compound, case, method, remark, stable charge with the Fermi level at the VBM of Si0.75Ge0.25 [e], stable charge with the Fermi level at the CBM of Si0.75Ge0.25 [e]
Au on Si's site near the interface of SiO2 on Si0.75Ge0.25(001) strained to Si, 3.6 Å into the Si0.75Ge0.25 from interface 1, HISS, one site in one model; shallow levels aren't counted, 0.00, -1